Compound  Symmetry  Method  Result
La11Cu4Si6  C2/m  r2SCAN meta-GGA  plasma frequency 0.98 eV; rms Fermi velocity 1.44 ×10⁵ m/s; resistivity times mean free path 78.1 ×10⁻¹⁶ Ω m²; lowest plasma frequency 0.74 eV; highest plasma frequency 1.25 eV; resistivity times mean free path along best axis 49.1 ×10⁻¹⁶ Ω m²
Ca3MgPd3  Cmcm  r2SCAN meta-GGA  volume 23.0 Å³ per atom
TaV2Mo3  P4/mmm  r2SCAN meta-GGA  resistivity times mean free path along worst axis 8.35 ×10⁻¹⁶ Ω m²
La7BiBr12  R-3m  r2SCAN+rVV10  states at Fermi level with spin-orbit coupling 0.25 per eV per atom
Ba4As  Fdd2  r2SCAN+rVV10  log moment slope with log volume -0.65; hydrostatic bulk modulus 11.8 GPa
WFeSi  F-43m  r2SCAN meta-GGA  distance to the next valence band 0.00 eV
Ba2MgPd4Sn3  P-4m2  r2SCAN meta-GGA  electrons per atom (filled shells, Ba 5p) 6.0; band centre from the Fermi level (filled shells, Ba 5p) -13.52 eV; electrons per atom (filled shells, Pd 4d) 9.5; band centre from the Fermi level (filled shells, Pd 4d) -3.06 eV; electrons per atom (filled shells, Sn 5s) 1.6; band centre from the Fermi level (filled shells, Sn 5s) -7.39 eV
LaY2C6  C2/m  r2SCAN meta-GGA  unscreened plasma energy of free electrons 6.10 eV; least unscreened plasma energy over polarisations 5.52 eV; lowest plasmon 3.22 eV; width of clear window above plasmon 0.55 eV; plasmonic quality −ε1/ε2 at 633 nm 6.1; sunlight absorbed by an opaque piece 20 %
Au3InSn2  I4/mmm  r2SCAN meta-GGA  reflectance (450 nm) 86 %; reflectance (550 nm) 86 %; reflectance (633 nm) 83 %; reflectance (650 nm) 82 %
AgAu7In2Sb2  C2/m  r2SCAN meta-GGA  theoretical band gap 0.00 eV
CaZnSi2O6  C2/c  r2SCAN meta-GGA  hole mass (along b) 5.5 m_e; hole mass (at 9° from a) 7.4 m_e; hole mass (at 9° from the normal to the ab plane) 9.5 m_e
CoICl  Pna2_1  r2SCAN+U+rVV10  hole mass (along a) 2.1 m_e; hole mass (along c) 2.9 m_e; hole mass (along b) 4.4 m_e
LaRhIn  C2/m  r2SCAN meta-GGA  field gradient Vzz (In) 10.3 ×10²¹ V/m²; field gradient's asymmetry (In) 0.89; quadrupole coupling size (In) 192 MHz; highest NQR line (In) 29.9 MHz
Y8PTe3Se3  R-3m  r2SCAN+rVV10  colour CIELAB (L*) 70; colour CIELAB (a*) 1; colour CIELAB (b*) 19; colour CIELAB (C*) 19
K2[B(OH)3](C2O4)  Pnma  r2SCAN+rVV10  electron density of states mass 3.1 m_e; effective density of conduction states at 300 K 1.4e+20 per cm³; distance to the next conduction band 0.00 eV; hole mass 21 m_e; hole density of states mass 19 m_e; effective density of valence states at 300 K 2e+21 per cm³
C13H14Cl2SiZr  P-1  r2SCAN+rVV10  distance to the next valence band 0.00 eV